First-principles data

HSE06+D3(BJ) predicts that HfTe2 [No. 186] (remark: doubtful) has a density of states within about 0.4 eV of the Fermi level of 0.129 states/eV per atom.

DFT-r2SCAN gives the point defect Cl_S in B1 YS (1 in 16) a density of states within about 0.4 eV of the Fermi level of 0.457 states/eV per atom.

HSE12s predicts that the (100) surface of TiW2 [I4/mmm] (11.0 Å film) has a density of states within about 0.2 eV of the Fermi level of 0.696 states/eV per atom.

PBEsol+DMFT gives the neutral point defect Va_Mn in Ti2MnFeRh2Al2 [No. 115] (32-atom cell) a largest lasting moment of a d shell in the paramagnet of 2.452 μB and a largest instantaneous moment of a d shell of 2.834 μB.

r2SCAN+D4 predicts that AgIn2SbTe2(110) [No. 36] (13.7 Å film) has an ionization energy of 4.65 eV.

r2SCAN+SOC gives Mg2LaZn4(100) [No. 139] (6.9 Å film) a theoretical band gap of 0.00 eV.

DFT-r2SCAN predicts that Cr4Fe [No. 12] (remark: doubtful) has a bulk modulus of 244 GPa.

PBEsol+DMFT gives a (111) film of Mn3Rh (about 8 Å thick, with Fe for the outermost Mn) a largest lasting moment of a d shell in the paramagnet of 1.554 μB, a largest instantaneous moment of a d shell of 2.526 μB and a mass enhancement of the quasiparticles of 3.026.

MS-PBEl predicts that a neutral Sc vacancy (site 3 of 3) in Sc5Se4S [Immm] (30-atom cell) has a density of states within about 0.4 eV of the Fermi level of 0.536 states/eV per atom.

DFT-PBEsol predicts that ScTi2Sb [No. 63] has an energy of formation of -0.60 eV/atom.

DFT-HSE06 predicts that the neutral point defect Va_As in Al4P3As [No. 25] (32-atom cell) has a theoretical widest gap near the Fermi level of 0.730 eV, a theoretical gap between filled and empty levels of 0.362 eV, a net spin moment of the cell of 1 μB and a largest spin moment on one atom of 0.073 μB.

r2SCAN+SOC gives ZrPtIn(110) [No. 216] (11.2 Å film) a work function of 4.02 eV.

DFT-PBEsol gives the point defect Te_P in RbZnP [No. 187] (1 in 12) (remark: doubtful) a substitution energy of 0.10 eV.

DFT-r2SCAN gives Al incorporated on the Bi sublattice in rhombohedral bismuth selenide [R-3m, No. 166] (1 in 14) (remark: doubtful: it includes the strain energy of another functional's geometry) a substitution energy of -0.90 eV.

DFT-PBEsol gives a (11-20) film of Sc2AsSe (about 10 Å thick ({110} on the underlying cubic axes), with Bi for the outermost Sc) a work function of 3.69 eV.

DFT-r2SCAN gives NbV2Ir5 [Amm2] a mean distance from Nb to its 12 nearest neighbours of 2.729 Å.

DFT-r2SCAN predicts that the neutral point defect C_i in YNi2Ga [No. 194] (32-atom cell, from the pure elements) has a defect formation energy of 0.51 eV.

DFT (LDA) predicts that LiSnS2(10-10) [No. 166] (5.4 Å film) (remark: doubtful) has a work function of 5.09 eV.

DFT-r2SCAN predicts that Cu4Ag4Al [No. 8] has a volume of 14.5 Å³/atom.

r2SCAN+D3(BJ) predicts that HfTiS2Se2 [No. 10] has a shear modulus (Hill average) of 26.42 GPa, a Young's modulus (Hill average) of 64.16 GPa and a Poisson's ratio (Hill average) of 0.214.

r2SCAN+rVV10+SOC gives the point defect Zr_La in LaRuPdSi2 [No. 119] (1 in 9) (remark: doubtful: it includes the strain energy of another functional's geometry) a substitution energy of 0.79 eV.

DFT-HSE06 gives the point defect Nb_Ta in CsB2TaO6 [No. 31] (1 in 4) a theoretical widest gap near the Fermi level of 4.849 eV and a theoretical gap between filled and empty levels of 4.849 eV.

r2SCAN+SOC predicts that the (11-20) surface of SrLaCu2As2 [P-3m1] (4.2 Å film) has a work function of 3.02 eV.

DFT-PBEsol gives a (010) film of MnFe3Co (about 8 Å thick (on the ordered crystal's own axes), with Pd for the outermost Mn) a work function of 4.97 eV.